Computed values

Formula; Space group; System; Functional; Remark; Result
aqueous cleavage of the Si-N bond of Si(OSi(OH)3)(OH)2-NHSiH3 (a cluster model of nitride with silica on it) by H3PO4 with H3O⁺; -; 3 further explicit waters, etchant at 1 mol/L, its parts already together, associative path; ωB97M-V/C-PCM//B3LYP-D4; this method missed its lab check; "complexation free energy at 25 °C (reactant complex minus separated reactants) 25.2 kJ mol⁻¹; free energy of the Si–O bond-forming transition state TS1 relative to the isolated reactants at 25 °C 30.1 kJ mol⁻¹; ΔG_IM relative to the sum of the isolated reactants (adduct intermediate, T = 25 °C) 3.4 kJ mol⁻¹; free energy of the second transition state (Si–N bond breaking) relative to the isolated reactants at 25 °C 13.3 kJ mol⁻¹; ΔG_PC relative to isolated reactants (T = 25 °C) -51.5 kJ mol⁻¹"
ordered Ga0.875Al0.125As; F-43m, no. 216; Ti_Al, an ordered alloy; r2SCAN with HSE06 band edges; this method missed its lab check; "highest stable charge state 1 e; lowest stable defect charge state -1 e"
pristine (-111) facet of m-ZrO2; -; "surface Zr atom (bonded to 5 O, and to Cl of the adsorbate; 0.8 Å below the adsorbate-free surface's top heavy atom) beside the adsorbed product of the step TiCl3* → TiCl2* + Cl* (earlier: TiCl4 dissociates at its bond to Cl), coverage 0.75 per nm²"; PBEsol ΔSCF on r2SCAN+rVV10 geometries; "its lab check passed, but had no case like this; its calibration, in a metal, may not carry over; the product may have lower forms; less sure for a transition metal in a compound"; Zr 3d5/2 BE (vs. E_vac of the adsorbate-free surface, one-point calibration to experiment) 186.45 eV
product complex formed when InF3 exchanges ligands with Al(N(CH3)2)3 in the gas phase, giving In(N(CH3)2)F2 and Al(N(CH3)2)2F; -; singlet; ωB97X-D3(BJ); -; "S − S(separated reactants) at 298 K and 1 bar -186.4 J/(mol K); additional inter-reactant In–N bond distance 2.16 Å; In–N Mayer BO (additional inter-reactant bond) 0.54; q_Hirshfeld (first reactant fragment) -0.33 e"